DFT-PBE run on rhombohedral yttrium indium nitride (YInN2) [#166] finished: volume = 13.8 Å³ per atom
HSE06@PBE run on Janus SnSSe, two-dimensional (2D) nanosheet, 1 layer (remark: doubtful) finished: ionization energy = 6.44 eV
DFT-r2SCAN run on Mo2Se3Te [P3m1], Sb substituting for Mo (next to 3 Se and 3 Te), 1 in 8 (remark: doubtful: it includes the strain energy of another functional's geometry) finished: substitution energy = 4.33 eV
optB88-vdW run on stishovite (SiO2) [P42/mnm], (100) surface, 6.4 Å film finished: surface energy = 1.61 J/m²; vs lab value: SiO2 (phase not stated): mean surface energy 0.307 J/m² (silica)
PBE0@PBE run on rutile tin(IV) oxide, point defect N(O), 1 in 16 finished: calculated widest gap near the Fermi level = 3.466 eV, calculated gap between filled and empty levels = 3.466 eV, net spin moment of the cell = 1 μB, largest spin moment on one atom = 0.308 μB; vs lab value: undoped SnO2 (rutile, P42/mnm): band gap 3.54 eV (298 K, direct)
MACE-MPA-0 (machine-learned potential) run on rhombohedral zirconium tin sulfide (ZrSn3S8) [#166] finished: shear modulus (Hill average) = 22.48 GPa, Young's modulus (Hill average) = 56.06 GPa, elastic constant C11 = 72.94 GPa, elastic constant C12 = 22.81 GPa, elastic constant C13 = 16.15 GPa, elastic constant C33 = 76.41 GPa
DFT-PBE run on monoclinic Mg3CdHg2Zn2Te8 [#5] finished: mean distance from Cd to its 4 nearest neighbours = 2.866 Å, mean distance from Mg to its 4 nearest neighbours = 2.816 Å
DFT (LDA) run on Pd2GeSi [P21/m], (001) surface, 18.9 Å film finished: density of states within about 0.2 eV of the Fermi level = 0.367 states/eV per atom
DFT-PBEsol run on MnP-type platinum monosilicide finished: lattice constant a = 5.585 Å, lattice constant b = 3.607 Å, lattice constant c = 5.913 Å, density = 12.44 g/cm³, mean distance to the nearest neighbour = 2.421 Å, mean distance from Si to its 8 nearest neighbours = 2.603 Å; vs lab value: a = 5.93 Å (oP8, on the paper's own axes), density 12.394 g/cm³ (MnP type, X-ray density)
DFT-r2SCAN run on rhombohedral lithium bismuth niobium oxide (Li2BiNbO6) [#148], (11-20) surface plane, 7.9 Å film finished: ionization energy = 7.36 eV
PBE+D3 run on orthorhombic Mg5Al3 intermetallic [#38], point defect Pb(Al) (site 2 of 3), 1 in 24 (remark: doubtful: it includes the strain energy of another functional's geometry) finished: substitution energy = 0.11 eV
rVV10 run on ZrSSe [Cm] finished: mean spacing of the layers = 6.034 Å